Calculated properties

Al3Ga4N4P3 in Imm2, #44 | hybrid DFT (HSE06) | computed electronic band gap: 0.7 eV